{"compound": "Au5Zn4Al", "space_group": "P4/mmm", "system": "zinc-site nickel (next to 1 Al, 8 Au and 5 Zn), site fraction 1/16", "method": "r2SCAN", "mean distance between the dopant and its 14 nearest neighbours [Å]": 2.902, "ΔV/V (per-atom volumes) [%]": -0.498}
{"compound": "LaSnO", "space_group": "P4/nmm", "system": "oxygen-site carbon, site fraction 1/8", "method": "r2SCAN", "lattice constant a [Å]": 4.136, "c lattice constant [Å]": 8.489, "mean distance between the dopant and its 4 nearest neighbours [Å]": 2.374, "ΔV/V (per-atom volumes) [%]": 3.187}
{"compound": "TiCu2Al", "space_group": "Fm-3m", "system": "(110) slab, 4.2-Å-thick slab", "method": "HISS", "electronic density of states near the Fermi level (within about 0.2 eV) [states/eV per atom]": 0.647}
{"compound": "Mo2CSi", "space_group": "P-6m2", "system": "(11-20) slab, 4.4-Å-thick slab", "method": "HSE06", "electronic density of states near the Fermi level (within about 0.2 eV) [states/eV per atom]": 0.510}